First-principles data

r2SCAN meta-GGA predicts that WFeAl [I4mm] has a ħω_p (intraband, unscreened) of 4.04 eV, a lowest plasmon energy of 21.75 eV, a solar-weighted absorptance of an optically thick sample of 47 %, a visible light transmission (VLT) through a 10 nm film of 18 % and an absorptive part ε_2 of the interband dielectric function averaged from 800 to 2500 nm of 23. r2SCAN meta-GGA gives Mg5Bi [Cmmm] a ħω_p (intraband, unscreened) of 6.80 eV, a lowest unscreened intraband plasma energy over electric-field directions of 6.74 eV, a lowest plasmon energy of 11.67 eV, a localized surface plasmon resonance quality factor −ε_1/ε_2 at 633 nm of 0.87, a solar-weighted absorptance of an optically thick sample of 22 % and a visible light transmission (VLT) through a 10 nm film of 19 %. r2SCAN meta-GGA predicts that ordered W0.5Mo0.5 [P4/nmm] has a ħω_p (intraband, unscreened) of 7.31 eV, a lowest plasmon energy of 10.83 eV, a solar-weighted absorptance of an optically thick sample of 36 %, a visible light transmission (VLT) through a 10 nm film of 16 %, a spectral extent of optical hyperbolicity of 0.00 eV and an absorptive part ε_2 of the interband dielectric function averaged from 800 to 2500 nm of 22. r2SCAN meta-GGA predicts that NiRhSi [P4/nmm] has a ħω_p (intraband, unscreened) of 3.77 eV, a lowest unscreened intraband plasma energy over electric-field directions of 3.65 eV, a lowest plasmon energy of 20.41 eV, a solar-weighted absorptance of an optically thick sample of 49 %, a visible light transmission (VLT) through a 10 nm film of 28 % and a spectral extent of optical hyperbolicity of 0.00 eV. r2SCAN meta-GGA predicts that Rh2AgZn9 [P4/mmm] has a ħω_p (intraband, unscreened) of 5.98 eV, a lowest unscreened intraband plasma energy over electric-field directions of 4.47 eV, a lowest plasmon energy of 13.99 eV, a localized surface plasmon resonance quality factor −ε_1/ε_2 at 633 nm of 0.77, a solar-weighted absorptance of an optically thick sample of 30 % and a visible light transmission (VLT) through a 10 nm film of 33 %. r2SCAN meta-GGA predicts that Ca5YPt6 [Cmmm] has a ħω_p (intraband, unscreened) of 4.44 eV, a lowest unscreened intraband plasma energy over electric-field directions of 4.34 eV, a lowest plasmon energy of 10.67 eV, a localized surface plasmon resonance quality factor −ε_1/ε_2 at 633 nm of 1.3, a solar-weighted absorptance of an optically thick sample of 32 % and a visible light transmission (VLT) through a 10 nm film of 36 %. r2SCAN meta-GGA gives EuNi2Si2N [I4/mmm] a ħω_p (intraband, unscreened) of 3.43 eV, a lowest unscreened intraband plasma energy over electric-field directions of 2.40 eV, a lowest plasmon energy of 16.73 eV, a localized surface plasmon resonance quality factor −ε_1/ε_2 at 633 nm of 0.24, a solar-weighted absorptance of an optically thick sample of 48 % and a visible light transmission (VLT) through a 10 nm film of 51 %. r2SCAN meta-GGA gives CaCuSi [I41md] a ħω_p (intraband, unscreened) of 4.68 eV, a lowest unscreened intraband plasma energy over electric-field directions of 4.48 eV, a lowest plasmon energy of 3.47 eV, an above-plasmon transparency window width of 0.00 eV, a localized surface plasmon resonance quality factor −ε_1/ε_2 at 633 nm of 0.49 and a solar-weighted absorptance of an optically thick sample of 43 %. r2SCAN meta-GGA gives MgAg2Zn2 [C2/m] a ħω_p (intraband, unscreened) of 7.75 eV, a lowest unscreened intraband plasma energy over electric-field directions of 7.04 eV, a lowest plasmon energy of 9.52 eV, a localized surface plasmon resonance quality factor −ε_1/ε_2 at 633 nm of 0.80, a solar-weighted absorptance of an optically thick sample of 22 % and a visible light transmission (VLT) through a 10 nm film of 19 %. r2SCAN meta-GGA predicts that Sc3Ru2Ge [P4/mmm] has a ħω_p (intraband, unscreened) of 4.83 eV, a lowest unscreened intraband plasma energy over electric-field directions of 3.14 eV, a lowest plasmon energy of 14.36 eV, a localized surface plasmon resonance quality factor −ε_1/ε_2 at 633 nm of 0.18, a solar-weighted absorptance of an optically thick sample of 43 % and a visible light transmission (VLT) through a 10 nm film of 26 %. r2SCAN meta-GGA gives Fe2Co3 [R-3m] a ħω_p (intraband, unscreened) of 7.33 eV, a lowest plasmon energy of 8.79 eV, a localized surface plasmon resonance quality factor −ε_1/ε_2 at 633 nm of 0.12, a solar-weighted absorptance of an optically thick sample of 35 %, a visible light transmission (VLT) through a 10 nm film of 29 % and a spectral extent of optical hyperbolicity of 0.00 eV. r2SCAN meta-GGA gives CaZrAu2Ga2 [P-6m2] a ħω_p (intraband, unscreened) of 3.69 eV, a lowest unscreened intraband plasma energy over electric-field directions of 3.19 eV, a lowest plasmon energy of 13.01 eV, a solar-weighted absorptance of an optically thick sample of 50 %, a visible light transmission (VLT) through a 10 nm film of 23 % and a spectral extent of optical hyperbolicity of 0.00 eV. r2SCAN meta-GGA predicts that CuAuZn5 [Imma] has a ħω_p (intraband, unscreened) of 6.67 eV, a lowest unscreened intraband plasma energy over electric-field directions of 5.79 eV, a lowest plasmon energy of 12.42 eV, a localized surface plasmon resonance quality factor −ε_1/ε_2 at 633 nm of 0.37, a solar-weighted absorptance of an optically thick sample of 28 % and a visible light transmission (VLT) through a 10 nm film of 14 %. r2SCAN meta-GGA predicts that Sr3ZnIn2 [Cmmm] has a ħω_p (intraband, unscreened) of 4.86 eV, a lowest unscreened intraband plasma energy over electric-field directions of 4.68 eV, a lowest plasmon energy of 10.10 eV, a localized surface plasmon resonance quality factor −ε_1/ε_2 at 633 nm of 0.64, a solar-weighted absorptance of an optically thick sample of 34 % and a visible light transmission (VLT) through a 10 nm film of 36 %. r2SCAN meta-GGA gives Mo2CrSi [P42/mmc] a ħω_p (intraband, unscreened) of 4.58 eV, a lowest plasmon energy of 22.10 eV, a solar-weighted absorptance of an optically thick sample of 39 %, a visible light transmission (VLT) through a 10 nm film of 13 %, a spectral extent of optical hyperbolicity of 0.00 eV and an absorptive part ε_2 of the interband dielectric function averaged from 800 to 2500 nm of 46. r2SCAN+rVV10 predicts that Ag3TiS4 [P-43m] has a ħω_p (intraband, unscreened) of 2.13 eV, a lowest plasmon energy of 0.93 eV, an above-plasmon transparency window width of 0.51 eV, a solar-weighted absorptance of an optically thick sample of 79 %, a visible light transmission (VLT) through a 10 nm film of 90 % and an absorptive part ε_2 of the interband dielectric function averaged from 800 to 2500 nm of 0.66. r2SCAN meta-GGA predicts that Mg5AgAu4 [P4/mmm] has a ħω_p (intraband, unscreened) of 8.30 eV, a lowest unscreened intraband plasma energy over electric-field directions of 8.19 eV, a lowest plasmon energy of 7.71 eV, a localized surface plasmon resonance quality factor −ε_1/ε_2 at 633 nm of 1.9, a solar-weighted absorptance of an optically thick sample of 14 % and a visible light transmission (VLT) through a 10 nm film of 23 %. r2SCAN+rVV10 predicts that La4SnPS2 [P2/m] has a ħω_p (intraband, unscreened) of 3.02 eV, a lowest unscreened intraband plasma energy over electric-field directions of 2.95 eV, a lowest plasmon energy of 11.74 eV, a solar-weighted absorptance of an optically thick sample of 65 %, a visible light transmission (VLT) through a 10 nm film of 51 % and a spectral extent of optical hyperbolicity of 0.00 eV. r2SCAN meta-GGA predicts that Mg2Ni3Ga2 [R-3m] has a ħω_p (intraband, unscreened) of 5.15 eV, a lowest unscreened intraband plasma energy over electric-field directions of 4.95 eV, a lowest plasmon energy of 14.72 eV, a localized surface plasmon resonance quality factor −ε_1/ε_2 at 633 nm of 0.56, a solar-weighted absorptance of an optically thick sample of 38 % and a visible light transmission (VLT) through a 10 nm film of 38 %. r2SCAN meta-GGA predicts that Pt5InSi [P4/mmm] has a ħω_p (intraband, unscreened) of 4.62 eV, a lowest unscreened intraband plasma energy over electric-field directions of 4.29 eV, a lowest plasmon energy of 17.59 eV, a localized surface plasmon resonance quality factor −ε_1/ε_2 at 633 nm of 0.07, a solar-weighted absorptance of an optically thick sample of 38 % and a visible light transmission (VLT) through a 10 nm film of 18 %. r2SCAN meta-GGA gives Zr2NbSn [P4/mmm] a ħω_p (intraband, unscreened) of 3.82 eV, a lowest unscreened intraband plasma energy over electric-field directions of 3.53 eV, a lowest plasmon energy of 17.31 eV, a solar-weighted absorptance of an optically thick sample of 43 %, a visible light transmission (VLT) through a 10 nm film of 20 % and a spectral extent of optical hyperbolicity of 0.00 eV. r2SCAN meta-GGA predicts that Hf3TaC4 [Cmmm] has a ħω_p (intraband, unscreened) of 5.49 eV, a lowest plasmon energy of 21.99 eV, a solar-weighted absorptance of an optically thick sample of 53 %, a visible light transmission (VLT) through a 10 nm film of 38 %, a spectral extent of optical hyperbolicity of 0.00 eV and an absorptive part ε_2 of the interband dielectric function averaged from 800 to 2500 nm of 6.8. r2SCAN meta-GGA predicts that ScRuRhGa [F-43m] has a ħω_p (intraband, unscreened) of 5.06 eV, a lowest plasmon energy of 14.23 eV, a solar-weighted absorptance of an optically thick sample of 47 %, a visible light transmission (VLT) through a 10 nm film of 31 % and an absorptive part ε_2 of the interband dielectric function averaged from 800 to 2500 nm of 20. r2SCAN meta-GGA gives Sc2ZrCo [Cmcm] a ħω_p (intraband, unscreened) of 2.79 eV, a lowest unscreened intraband plasma energy over electric-field directions of 1.47 eV, a lowest plasmon energy of 14.74 eV, a solar-weighted absorptance of an optically thick sample of 43 %, a visible light transmission (VLT) through a 10 nm film of 22 % and a spectral extent of optical hyperbolicity of 0.00 eV.